Computed values

| Compound | System | Method | Remark | Result |
|---|---|---|---|---|
| formation of Si* and Me-amd* from SiN(C(CH3)(NCH3))(CH3)* on the (10-15) facet of Ru | Me-amd: N,N'-dimethylacetamidinate | harmonic transition-state theory on optB88-vdW//rev-vdW-DF2 | the same calculation in rev-vdW-DF2 missed its lab check on barriers | log10 k_fwd (s⁻¹) at 200 °C 8.0; log10 k_fwd (s⁻¹) at 300 °C 8.8; log10 k_fwd (s⁻¹) at 400 °C 9.4; log10 of the backward rate constant in site⁻¹ s⁻¹ at 300 °C and unit coverages 4.3 |
| reaction EtCpH* → (EtCp)* + H* on Al-terminated RuAl(100) | EtCpH: 1-ethylcyclopentadiene | harmonic transition-state theory on r²SCAN+rVV10//rev-vdW-DF2 | the same calculation in rev-vdW-DF2 missed its lab check on barriers | log10 k_fwd (s⁻¹) at 200 °C 7.3; log10 k_fwd (s⁻¹) at 300 °C 8.4; log10 k_fwd (s⁻¹) at 400 °C 9.2; log10 of the backward rate constant in site⁻¹ s⁻¹ at 300 °C and unit coverages 6.2; log10 of the reactive sticking probability at 300 °C 0.0 |